Formula	System	Theory	Remark	Result
a Ga vacancy near the interface of SiO2 on the polar faces of GaN	3.3 Å into the GaN from interface 1, the Ga face, (0001), of GaN against SiO2, at a site bonded to 4 N	HSE	one site in one model; not converged with the cell's size; this method missed its lab check	thermodynamic charge transition level ε(-1/-2) referenced to the GaN valence band maximum 1.66 eV; trap depth below the GaN conduction band edge, -1/-2 transition 1.55 eV; thermodynamic transition level ε(-1/-2) relative to the valence band maximum of amorphous SiO$_2$ 2.68 eV; (-1/-2) charge transition level below the CBM of amorphous SiO$_2$ 4.79 eV; thermodynamic charge transition level ε(-2/-3) referenced to the GaN valence band maximum 2.19 eV; trap depth below the GaN conduction band edge, -2/-3 transition 1.02 eV
N on O's site near the interface of Al2O3 on GaN(0001)	1.1 Å into the amorphous Al2O3 from interface 1, the Ga face, (0001), of GaN against Al2O3, at a site bonded to 2 Al + 1 Ga	HSE	one site in one model; one charge is only metastable; the glass itself may hold the carrier; includes a wider rearrangement of the stack; its depth differs with its charge; this method missed its lab check	thermodynamic charge transition level ε(+1/0) referenced to the GaN valence band maximum -0.52 eV; trap depth below the GaN conduction band edge, +1/0 transition 3.73 eV; thermodynamic transition level ε(+1/0) relative to the valence band maximum of amorphous Al$_2$O$_3$ 0.03 eV; (+1/0) charge transition level below the CBM of amorphous Al$_2$O$_3$ 5.41 eV